Computed values

Compound, Case, Method, Remark, Result
PtSi(110) contact on Si0.5Ge0.5(111) with In at the Ge or Si site of the interface, 1.25×10¹⁴ cm⁻², r²SCAN, an idealized interface; this method failed its lab check, "energy relative to the main interface site (Si site, third atomic layer of PtSi) 0.00 eV; site energy w.r.t. the main interface site (substituting for Si, 4th PtSi atomic layer) 0.16 eV; relative energy (Si site in bulk-like PtSi vs. main interface site) 0.32 eV"
zinc occupying the silicon site at the interface of GaP grown on (001)-oriented silicon, 1.69×10¹⁴ cm⁻², HSE, -, "site energy w.r.t. the main interface site (substitutional, bulk-like Si) 0.94 eV; substitutional impurity energy in the first atomic plane of silicon, referenced to the principal interfacial site 0.00 eV"
Si0.5Ge0.5/Si(001) heterostructure with an interfacial Ge or Si atom replaced by Al, 1.69×10¹⁴ cm⁻², r²SCAN, the alloy is an ordered stand-in, "site energy w.r.t. the main interface site (substitutional, bulk-like Si) 0.34 eV; E(Si site, 6th atomic layer of Si) − E(main interface site) 0.33 eV; relative energy (Si site in the 3rd Si atomic layer vs. main interface site) 0.27 eV; substitutional impurity energy in the first atomic plane of silicon, referenced to the principal interfacial site 0.14 eV; impurity energy on the Si sublattice in the first atomic plane of Si0.5Ge0.5, referenced to the principal interfacial site 0.11 eV; relative energy (Ge site in the 2nd atomic layer of Si0.5Ge0.5 vs. main interface site) 0.05 eV"
TiN(111) contact to 4H-SiC(0001) with interstitial Cl at the interface, 3.05×10¹⁴ cm⁻², HSE, the contact is strongly strained; a lone dopant may differ; an idealized interface; the same calculation in r2SCAN failed its lab check on Si and Ge, "site energy of the impurity at an interstitial position inside 4H-SiC, measured from the main interface site 1.85 eV; ΔE (interface interstitial minus main interface site) 0.00 eV; interstitial energy in the TiN interior with respect to the main interface site 0.65 eV"
"substitutional Ge at the SiO2/Si(111) interface, Si site, graded interface model", 1.95×10¹⁴ cm⁻², HSE, energies inside the oxide are probably several eV too high; an idealized interface; this method failed its lab check, "site energy w.r.t. the main interface site (substitutional, bulk-like Si) 0.03 eV; relative energy (Si site in the 3rd Si atomic layer vs. main interface site) 0.00 eV; relative energy (Si site in bulk-like SiO2 vs. main interface site) 3.81 eV"
Al substituting for Si at the Sc3Si5(11-20)/Si(001) interface, 1.12×10¹⁴ cm⁻², r²SCAN, a nearly equal site gives another shift; an idealized interface; this method failed its lab check, relative energy (Si site in bulk-like Sc3Si5 vs. main interface site) -0.16 eV
thallium occupying the germanium site at the interface of GaAs grown on (001)-oriented germanium, 1.55×10¹⁴ cm⁻², HSE, -, "site energy w.r.t. the main interface site (substitutional, bulk-like Ge) 0.62 eV; substitutional impurity energy in the first atomic plane of germanium, referenced to the principal interfacial site 0.00 eV"
Sc in place of Ga or In at the interface of In0.25Ga0.75As on GaAs(001), 1.56×10¹⁴ per cm², r²SCAN, -, relative energy (Ga site in bulk-like In0.25Ga0.75As vs. main interface site) -0.05 eV
Al0.25Ga0.75As on (001) GaAs with O substitution for As at the interface, 1.56×10¹⁴ cm⁻², HSE, -, "relative energy (As site in bulk-like GaAs vs. main interface site) 0.53 eV; impurity energy on the As sublattice in the first atomic plane of Al0.25Ga0.75As, referenced to the principal interfacial site 0.00 eV; relative energy (As site in bulk-like Al0.25Ga0.75As vs. main interface site) 0.01 eV"
Pd substituting for Ni at the NiSi0.5Ge0.5(010)/Si0.5Ge0.5(001) interface, 1.62×10¹⁴ cm⁻², HSE, an idealized interface; the same calculation in r2SCAN failed its lab check, relative energy (Ni site in the 2nd atomic layer of NiSi0.5Ge0.5 vs. main interface site) 0.00 eV; relative energy (Ni site in bulk-like NiSi0.5Ge0.5 vs. main interface site) 0.26 eV
Sc in place of Ni at the interface of NiSi(010) on Si(001), 1.69×10¹⁴ per cm², HSE, another sort of site lies lower; a lone dopant may differ; an idealized interface; the same calculation in r2SCAN failed its lab check, "relative energy (Ni site in the 2nd atomic layer of NiSi vs. main interface site) 0.00 eV; energy relative to the main interface site (Si site, third atomic layer of NiSi) -0.36 eV; relative energy (Ni site in bulk-like NiSi vs. main interface site) 1.76 eV"
"C54-TiSi2(010)//Si(001) interface, B on Si site", 1.35×10¹⁴ cm⁻², r²SCAN, another sort of site lies lower; the contact is strongly strained; an idealized interface; this method failed its lab check, "site energy w.r.t. the main interface site (substitutional, bulk-like Si) 1.00 eV; ΔE (substituting for Si in Si atomic layer 7, with respect to the main interfacial site) 0.79 eV; relative energy (Si site in the 3rd Si atomic layer vs. main interface site) 0.39 eV; substitutional impurity energy in the second atomic plane of silicon, referenced to the principal interface site 0.00 eV; substitutional impurity energy in the first atomic plane of silicon, referenced to the principal interfacial site 0.49 eV; ΔE (interface interstitial minus main interface site) 0.10 eV"
Li_i at the Si0.75Ge0.25/Si(001) heterointerface, 1.69×10¹⁴ cm⁻², HSE, the alloy is an ordered stand-in, energy change on moving from the main interface site to an interstitial site in the bulk of silicon 0.07 eV; ΔE (interface interstitial minus main interface site) 0.00 eV; interstitial energy in the Si0.75Ge0.25 interior with respect to the main interface site -0.01 eV
In0.25Ga0.75N on (0001) GaN with C substitution for N at the interface, 2.85×10¹⁴ cm⁻², HSE, -, "relative energy (N site in bulk-like GaN vs. main interface site) 0.17 eV; impurity energy on the N sublattice in the first atomic plane of In0.25Ga0.75N, referenced to the principal interfacial site 0.00 eV; relative energy (N site in bulk-like In0.25Ga0.75N vs. main interface site) 0.03 eV"
Si0.75Ge0.25/Si(001) heterostructure with an interfacial Ge or Si atom replaced by Mg, 1.69×10¹⁴ cm⁻², HSE, the alloy is an ordered stand-in, "site energy w.r.t. the main interface site (substitutional, bulk-like Si) 0.30 eV; relative energy (Ge site in the 2nd atomic layer of Si0.75Ge0.25 vs. main interface site) 0.10 eV; relative energy (Si site in the 2nd atomic layer of Si0.75Ge0.25 vs. main interface site) 0.00 eV; relative energy (Si site in bulk-like Si0.75Ge0.25 vs. main interface site) -0.05 eV"
H interstitial at the TiSi(001)/Si(111) interface, 1.95×10¹⁴ cm⁻², HSE, the contact is strongly strained; an idealized interface; the same calculation in r2SCAN failed its lab check, energy change on moving from the main interface site to an interstitial site in the bulk of silicon 1.48 eV; ΔE (interface interstitial minus main interface site) 0.00 eV; interstitial energy in the TiSi interior with respect to the main interface site 0.01 eV
Ge/Si(111) heterostructure with an interfacial Ge or Si atom replaced by B, 1.95×10¹⁴ cm⁻², r²SCAN, -, "substitutional impurity energy in the second atomic plane of germanium, referenced to the principal interface site 0.03 eV; site energy w.r.t. the main interface site (substitutional, bulk-like Ge) -0.11 eV"
Be_Ga substitutional defect at the interface between Pt(001) and GaN(0001), 1.42×10¹⁴ cm⁻², r²SCAN, a lone dopant may differ; an idealized interface; this method failed its lab check on Si and Ge, "relative energy (Ga site in bulk-like GaN vs. main interface site) 0.59 eV; E(Ga site, 5th atomic layer of GaN) − E(main interface site) 0.31 eV; energy relative to the main interface site (Ga site, third atomic layer of GaN) 0.13 eV; impurity energy on the Ga sublattice in the first atomic plane of GaN, referenced to the principal interfacial site 0.00 eV"
chlorine interstitial at the interface between Al0.5Ga0.5As and the GaAs(001) substrate, 1.56×10¹⁴ cm⁻², r²SCAN, -, interstitial energy in the GaAs interior with respect to the main interface site 0.25 eV; ΔE (interface interstitial minus main interface site) 0.00 eV; interstitial energy in the Al0.5Ga0.5As interior with respect to the main interface site 0.03 eV
W substituting for Ti at the TiSi(111)/Si(001) interface, 1.12×10¹⁴ cm⁻², r²SCAN, an idealized interface; this method failed its lab check, "energy change on moving from the main interface site to an interstitial site in the bulk of silicon 3.91 eV; relative energy (Ti site in the 2nd atomic layer of TiSi vs. main interface site) 0.00 eV; energy relative to the main interface site (Ti site, third atomic layer of TiSi) 0.20 eV; relative energy (Ti site in bulk-like TiSi vs. main interface site) 0.49 eV"
F interstitial at the Y3Si5(0001)/Si(111) interface, 1.3×10¹⁴ cm⁻², HSE, an idealized interface; the same calculation in r2SCAN failed its lab check, energy change on moving from the main interface site to an interstitial site in the bulk of silicon 3.44 eV; ΔE (interface interstitial minus main interface site) 0.00 eV; interstitial energy in the Y3Si5 interior with respect to the main interface site 1.10 eV
Si(110)/NiSi2(110) heterointerface with S atoms occupying Si sites, 1.59×10¹⁴ cm⁻², r²SCAN, an idealized interface; this method failed its lab check, "impurity energy on the Si sublattice in the first atomic plane of NiSi2, referenced to the principal interfacial site 0.22 eV; relative energy (Si site in bulk-like NiSi2 vs. main interface site) 1.13 eV"
Sn substituting for Si at the C49-TiSi2(021)/Si(110) interface, 1.19×10¹⁴ cm⁻², r²SCAN, the contact is strongly strained; an idealized interface; this method failed its lab check, "site energy w.r.t. the main interface site (substitutional, bulk-like Si) 0.64 eV; ΔE vs. main interface site (Si site, atomic layer 5 of Si) 0.61 eV; relative energy (Si site in the 3rd Si atomic layer vs. main interface site) 0.48 eV; substitutional impurity energy in the second atomic plane of silicon, referenced to the principal interface site 0.21 eV; substitutional impurity energy in the first atomic plane of silicon, referenced to the principal interfacial site 0.00 eV; relative substitution energy, Si site, C49-TiSi2 bulk, vs. main interface site 1.08 eV"
indium occupying the germanium site at the interface of GaAs grown on (001)-oriented germanium, 1.55×10¹⁴ cm⁻², HSE, -, "site energy w.r.t. the main interface site (substitutional, bulk-like Ge) 0.72 eV; substitutional impurity energy in the first atomic plane of germanium, referenced to the principal interfacial site 0.00 eV"
Al substituting for Ge or Si at the CoSi2(001)/Si0.5Ge0.5(001) interface, 1.62×10¹⁴ cm⁻², r²SCAN, the contact is strongly strained; an idealized interface; this method failed its lab check, relative energy (Si site in bulk-like CoSi2 vs. main interface site) 0.39 eV
Pt_Ti substitutional impurity at the interface between TiN(111) and 4H-SiC(0001), 3.05×10¹⁴ cm⁻², r²SCAN, the contact is strongly strained; a lone dopant may differ; an idealized interface; this method failed its lab check on Si and Ge, relative energy (Ti site in the 2nd atomic layer of TiN vs. main interface site) 0.00 eV; relative energy (Ti site in bulk-like TiN vs. main interface site) 0.10 eV
fluorine in an interstitial site at the dimer-containing SiO2/Si(001) interface, 1.69×10¹⁴ cm⁻², r²SCAN, energies inside the insulator are largely the cost of charging the slab; a lone dopant may differ; an idealized interface; this method failed its lab check, energy change on moving from the main interface site to an interstitial site in the bulk of silicon 1.96 eV; ΔE (interface interstitial minus main interface site) 0.00 eV; interface O-site substitution energy relative to the main interface site 0.00 eV; interstitial energy in the SiO2 interior with respect to the main interface site 3.05 eV; relative energy (O site in bulk-like SiO2 vs. main interface site) 2.43 eV
In in place of Si at the interface of Ti5Si3(0001) on Si(111), 1.95×10¹⁴ per cm², r²SCAN, another sort of site lies lower; the contact is strongly strained; an idealized interface; this method failed its lab check, relative energy (Ti site in bulk-like Ti5Si3 vs. main interface site) 0.57 eV
Ga in place of Ge or Si at the interface of Si0.5Ge0.5 on Si(001), 1.69×10¹⁴ per cm², r²SCAN, the alloy is an ordered stand-in, relative energy (Si site in the 2nd atomic layer of Si0.5Ge0.5 vs. main interface site) 0.00 eV; relative energy (Ge site in bulk-like Si0.5Ge0.5 vs. main interface site) 0.00 eV; relative energy (Si site in bulk-like Si0.5Ge0.5 vs. main interface site) -0.06 eV
Zn substituting for Ge or Si at the interface between Si0.5Ge0.5 and the Ge(001) substrate, 1.55×10¹⁴ cm⁻², HSE, the alloy is an ordered stand-in, "site energy w.r.t. the main interface site (substitutional, bulk-like Ge) -0.05 eV; relative energy (Ge site in the 3rd Ge atomic layer vs. main interface site) 0.00 eV; substitutional impurity energy in the second atomic plane of germanium, referenced to the principal interface site 0.03 eV; relative energy (Si site in bulk-like Si0.5Ge0.5 vs. main interface site) 0.38 eV"
"SiO2/Si(110):K_i, abrupt interface", 1.59×10¹⁴ cm⁻², r²SCAN, another sort of site lies lower; a nearly equal site gives another shift; energies inside the insulator are largely the cost of charging the slab; a lone dopant may differ; an idealized interface; this method failed its lab check, "site energy w.r.t. the main interface site (substitutional, bulk-like Si) 5.46 eV; energy change on moving from the main interface site to an interstitial site in the bulk of silicon 5.67 eV; interface O-site substitution energy relative to the main interface site -0.37 eV; ΔE (interface interstitial minus main interface site) 0.00 eV; interstitial energy in the SiO2 interior with respect to the main interface site 1.00 eV"
Si0.5Ge0.5/Si(110) heterostructure with an interfacial Ge or Si atom replaced by Tl, 1.19×10¹⁴ cm⁻², HSE, the alloy is an ordered stand-in, "site energy w.r.t. the main interface site (substitutional, bulk-like Si) 0.25 eV; relative energy (Si site in the 2nd atomic layer of Si0.5Ge0.5 vs. main interface site) 0.00 eV; relative energy (Ge site in the 2nd atomic layer of Si0.5Ge0.5 vs. main interface site) 0.05 eV; relative energy (Si site in bulk-like Si0.5Ge0.5 vs. main interface site) -0.02 eV"